Calculated properties

- CsIr4Al3Sb (P4/nmm): HSE06 calculated band gap 0.0 eV
- MgHf5N6 (C2/m), (131) surface: r2SCAN surface energy 1.6 J/m²
- In4Se5S (I-4m2), copper at an interstitial site (Cu(i)): r2SCAN+rVV10 (remark: may include the filling of a band) binding energy of one added Cu atom 0.44 eV
- LiInSe2 (Fd-3m): r2SCAN bulk modulus 47 GPa
- pyrophanite (MnTiO3): r2SCAN+U largest atomic moment 4.15 μB, magnetisation 0.00 T, lead of parallel spins over the best other order -29 meV per magnetic atom [measured: ordered moment 4.6 μB (for Mn, neutron diffraction)]
- AlZrF7 (P21/c), (11-2) surface: r2SCAN adsorption energy of CO by the try's functional -0.67 eV
- ReCo3Ge5Te3 (Pc): r2SCAN density 8.31 g/cm³, energy above competing phases 154 meV/atom, cohesive energy 3.96 eV/atom
- Ra2P2S6 (P31m): r2SCAN+rVV10 density 4.60 g/cm³, energy above competing phases 25 meV/atom, cohesive energy 4.24 eV/atom
- ScTe2(0001) surface (P-3m1): r2SCAN+rVV10 surface energy 0.2 J/m²
- AlNb8B7O32 (I-42m): r2SCANh volume 9 Å³ per atom
- La2SiO3S2 (I4/m): r2SCAN net moment 0.0 μB per atom
- Ca2Sm3Pt3(0001) surface (P63/mcm): r2SCAN work function 2.7 eV
- Cu3AsS4 (Pmn21): r2SCAN density 4.52 g/cm³, energy above competing phases 24 meV/atom, cohesive energy 3.58 eV/atom [measured: density 4.45 g/cm³ (enargite, natural mineral)]
- CsSc3Th2S6(0001) surface (P-3m1): r2SCAN surface energy 0.4 J/m²
- ScHfZn4 (F-43m): r2SCAN largest atomic moment 0.52 μB, magnetisation 0.21 T, size of the spin polarisation at Fermi level 38 %, lead of parallel spins over the best other order 25 meV per magnetic atom
- Sc2Hf2N3 (R-3m): r2SCAN density 8.84 g/cm³, energy above competing phases 34 meV/atom, cohesive energy 6.85 eV/atom, states at Fermi level 0.34 per eV per atom